Co on Mg's site in MgZnSe2 (P-4m2) (an ordered alloy) was studied in r2SCAN+rVV10, where its minimum Co–Se interatomic distance in charge state +1 equals 2.39 Å, its distance of the Co atom from the lattice site, charge +1 equals 0.01 Å, its minimum Co–Se interatomic distance in charge state 0 equals 2.43 Å, its distance of the Co atom from the lattice site, charge 0 equals 0.01 Å, its minimum Co–Se interatomic distance in charge state -1 equals 2.41 Å and its distance of the Co atom from the lattice site, charge -1 equals 0.15 Å.